Task: estimate the DFT (r2SCAN) result for cation-codoped polar orthorhombic Hf0.5Zr0.5O2 containing In (12.5% of cation sites) and Nb (12.5% of cation sites) (zero external stress, single Hf12Zr12In4Nb4O64 SQS cell, concerted ferroelectric switching via tetragonal geometry) (remark: not checked against measurements).
Answer: ΔE_sw (switching barrier) 46.9 meV per formula unit, energy of the polarization-reversed state with respect to the starting state, for a fixed dopant arrangement -1.1 meV per formula unit and c-axis spontaneous polarization, half the polarization change on switching 50.2 μC cm⁻²

Task: estimate the HSE06 on r2SCAN geometries result for an O atom (bonded to 1 In and 2 Ga; 3.10 Å from the defect) at an O vacancy holding one H (charge +1; as H on metal; the missing O was bonded to 2 In and 1 Zn; nearest metals Zn at 1.8 Å, In at 2.1 Å, In at 2.1 Å, Ga at 3.3 Å and Zn at 3.5 Å) in a-InGaZnO4 model prepared by cooling at 3 K/ps (remark: such values missed their lab check; a learned potential made the glass).
Answer: ¹⁷O quadrupole coupling constant (C_Q) 5.71 MHz

Task: estimate the r2SCAN+rVV10//rev-vdW-DF2 result for c-CH2CH2CH2CH2CH2CH2/Ru(0001) (remark: the same calculation in rev-vdW-DF2 missed its lab check on binding energies).
Answer: ΔG_ads (harmonic approximation, 200 °C, 10 Pa) 0.17 eV, ΔG_ads (harmonic approximation, 300 °C, 10 Pa) 0.39 eV and ΔG_ads (harmonic approximation, 400 °C, 10 Pa) 0.62 eV

Task: estimate the HSE06 on r2SCAN geometries result for gallium arsenide (space group F-43m) ((111) equi-biaxial tensile straining with free Poisson relaxation perpendicular to the plane) (remark: on a coarse k-mesh that may miss the band edges).
Answer: band gap at the r2SCAN maximum stress 0.00 eV

Q: What does PBEsol ΔSCF on r2SCAN geometries give for a Sb substitutional adjacent to the C interstitial in c-silicon (charge -1, atom: C with 3 Si at 1.77 to 1.79 Å, part of the defect) (remark: such values missed their lab check; one k-point can split like atoms by about 0.3 eV)?
A: The C 1s XPS chemical shift vs. C on the Si site (q = 0) is -2.68 eV.

Q: What does hybrid DFT (HSE06) give for vacant O site near the boundary between non-crystalline ZrO2 and non-crystalline Al2O3 (d = 4.1 Å from interface 2 into a-ZrO2, local coordination 3 × Zr) (remark: one site in one model; the glass itself may hold the carrier; not converged with the cell's size; a lower structure may be missing; this method missed its lab check; includes rebonding)?
A: The mass-weighted distortion ΔQ (+2/0) is 18.2 amu^½ Å.

Task: estimate the ωB97M-V/SMD//B3LYP-D4 result for the fifth intermediate in the aqueous cleavage of the Si-N bond of Si(NH2)3-NHSi(NH2)3 (a cluster model of silicon nitride) by HF with H3O⁺ (3 further explicit waters, etchant at 1 mol/L, its parts already together, associative path; at this point: adduct).
Answer: Wiberg bond order (WBO) of the silicon–nitrogen bond to the leaving group 0.66, intrinsic atomic orbital partial charge on the central silicon atom 1.78 e and IAO charge on the leaving N -1.19 e

Task: estimate the ωB97M-V//ωB97X-D3(BJ) result for the gas-phase ion-pair formation e⁻ + ZnCl2(OMe2) → ZnCl2⁻ + Me2O⁺ + e⁻ (remark: not checked against measurements).
Answer: thermochemical onset at 0 K 9.36 eV

Task: estimate the DFT (r2SCAN) result for monoclinic HfO2 (space group P21/c) (threefold O site).
Answer: nearest-neighbor O–Hf distance 2.03 Å, spring constant for stretching between oxygen and the closest hafnium atom 7.6 eV/Å², separation of oxygen from its 2nd nearest neighbouring hafnium atom 2.04 Å, O–Hf stretching force constant for the 2nd nearest Hf atom 6.7 eV/Å², O–Hf distance (3rd nearest Hf atom) 2.13 Å and k_stretch(O–Hf) for the 3rd nearest Hf 3.9 eV/Å²

Task: estimate the r2SCAN + Boltzmann transport with a constant relaxation time result for theta-tantalum nitride (relaxed using the r2SCAN functional) (remark: this method missed its lab check on Hall coefficients for a constant mean free path; its Fermi surface is small, so slight doping could change this greatly).
Answer: ordinary low-field Hall coefficient R_H for B ∥ a at 295 K (negative for electrons) 446 ×10⁻¹⁰ m³/C, normal Hall coefficient at 295 K in a weak magnetic field parallel to c (negative for n-type conduction) 354 ×10⁻¹⁰ m³/C and low-field ordinary Hall constant at 295 K, averaged over field directions (positive if hole-like) 415 ×10⁻¹⁰ m³/C

Q: What does r2SCAN+rVV10 give for Ca single atom on pristine 2D hexagonal bilayer SiO2, free-standing (activated state for permeation through the membrane)?
A: The ΔE_def(sheet) is 0.46 eV.

Q: What does RPBE//rev-vdW-DF2 give for the reaction Ti(N(CH3)2)Cp(NH)* → TiCp(NH)* + N(CH3)2* on N/Ti-terminated TiN(100)?
A: The E_a from the adsorbed reactant is 1.67 eV.

Q: What does harmonic transition-state theory on rev-vdW-DF2 give for HCOOH(ads) → CHOH(ads) + O(ads) on Mo(110) at a F precoverage of 10.7 nm⁻² (surface cell area 1.12 nm²) (remark: this method missed its lab check on clean surfaces' barriers; the layer has a lower arrangement that the search missed; the layer rearranges into a higher form than its reference, and a lower one may exist; the barrier may be far too high, as the top wasn't joined to the reactant; any barrier to entering the layer is left out; no saddle, as the path falls straight to the products)?
A: The log10 of the unblocked reaction probability per gas-surface encounter at 300 °C (no blocking by the layer) is 0.0.

Task: estimate the DFT (r2SCAN) result for Y-doped polar orthorhombic ZrO2 (Pca2₁) with Y on 6.25% of cation sites and charge-compensating vacancies on 1.56% of O sites (ε = -3% (biaxial), (001) film, Zr30Y2O63 SQS supercell, uniform P reversal, spacer and polar layers trading places) (remark: the same calculation in r2SCAN+rVV10 missed its lab check; real films switch at far lower fields).
Answer: intrinsic switching field from the maximum slope of the energy path, forward 8.6 MV/cm and intrinsic coercive field from the maximum slope of the switching path, backward 6.4 MV/cm

Q: What does r2SCAN-D4//ωB97X-D3(BJ) give for gaseous ZnEt(nBu) (name: butyl(ethyl)zinc) (remark: not checked against measurements)?
A: The adiabatic ionization energy is 7.68 eV.

Task: estimate the transition-state theory with Eckart tunneling on PW6B95-D3(BJ)//ωB97X-D3(BJ) result for the silylation channel of the gas-phase NbF5 + SiH4 reaction leading to Nb(SiH3)F4 + HF (remark: not checked against measurements).
Answer: log10(k_∞/cm³ molecule⁻¹ s⁻¹) at 100 °C -36.6, log10(k_∞/cm³ molecule⁻¹ s⁻¹) at 200 °C -31.6, log10(k_∞/cm³ molecule⁻¹ s⁻¹) at 300 °C -28.2 and log10(k_∞/cm³ molecule⁻¹ s⁻¹) at 400 °C -25.8